Computed values

Crystal & Symmetry & System & Method & Remark & Workfunction [eV] & lab value \\
\hline
WMo3SeTe7 & Pm & sheet, 1 layer & PBE+D3(BJ) & - & 4.38 & - \\
palladium ditelluride (10$\bar{1}$0) & P$\bar{3}$m1 & t$_{film}$ = 10.6 Å & rev-vdW-DF2 & - & 5.05 & - \\
cubic nickel oxide (110) & - & t$_{film}$ = 7.4 Å & DFT-PBE & not the ground state; doubtful & 4.56 & NiO (NaCl type, Fm-3m): work function 5.55 eV \\
C1 N3 Zr4 (11$\bar{2}$0) & R$\bar{3}$m & t$_{film}$ = 8.2 Å & DFT-PBE & - & 2.84 & - \\